At the MS0 level, Ir$_{2}$Si (Pnma) shows a mean density of states in a window of roughly ±0.4 eV centred on E$_{F}$ of 0.462 states/eV per atom. At the r2SCAN meta-GGA level, a neutral H interstitial in Cd$_{2}$Pb$_{2}$Se$_{5}$Sn (C2/m) (30-site supercell) shows a maximum host-atom displacement Δr$_{max}$ of 0.352 Å. According to DFT (PBEsol), FeGa$_{6}$Ni (Pmn2$_{1}$) has an E$_{f}$ of -0.27 eV per atom. According to PET-OMat-S (machine-learned potential), a neutral In-on-As antisite (site 2 of 3) in In8N3As5 (Pmm2) (32-atom cell, from the pure elements) has a defect formation energy of 1.54 eV. According to HSE06 hybrid DFT, a Ga$_{2}$InSb$_{3}$(010) slab (C222$_{1}$) (9.4 Å thick layer) (remark: doubtful: the cells may differ in a second way, such as a distortion that only some of them made, so their differences needn't come from the stated change) has a work function Φ of 4.18 eV. At the HISS level, a film with its surfaces parallel to the (010) planes of As$_{2}$GaK$_{2}$Na (film thickness ~7 Å) shows a calculated energy band gap of 1.44 eV. According to r2SCAN meta-GGA, the neutral Cu vacancy (5-fold site) in Cu$_{3}$La$_{2}$MgZn$_{4}$ (P-4m2) (30-site supercell) (remark: doubtful: the cells may differ in a second way, such as a distortion that only some of them made, so their differences needn't come from the stated change) has a mean density of states in a window of roughly ±0.4 eV centred on E$_{F}$ of 0.646 states/eV per atom. According to DFT (PBEsol), an Al atom occupying a Ge lattice site in BiGeTe$_{3}$ (P-1) (substitution level 1/6) has a ΔE$_{sub}$ of -0.84 eV.